When the reaction O-Nb(OEt)4* + H2O → O-Nb(OH)(OEt)3* + EtOH (co-reactant's ligand exchange; following O-H* + Nb(OEt)5 → O-Nb(OEt)4* + EtOH; the grafted Nb is bonded to one O and one OH of the surface) on (101) face of α-cristobalite (SiO2) bearing 4.9 single silanols (≡Si–OH) per square nanometre (1.63 nm² cell) is calculated with HSE06-D3(BJ)//r2SCAN+rVV10 with a ωB97M-V cluster correction (remark: r2SCAN+rVV10 missed its lab check on barriers; the path ends above the lowest product, and the step's own rise may be far lower), the overall activation energy (maximum energy increase from any state to any later state, including desorption) is 1.36 eV.